Formula, Symmetry, Method, Drude plasma frequency [eV], rms band velocity at the Fermi level [×10⁵ m/s], ρλ [×10⁻¹⁶ Ω m²], Lowest plasma frequency ω_p [eV], Highest plasma frequency ω_p in any direction [eV], ρλ product along the best axis [×10⁻¹⁶ Ω m²]
monoclinic BiSc6As2S3, #12, r2SCAN, 3.38, 4.75, 21.5, 2.73, 3.99, 16.5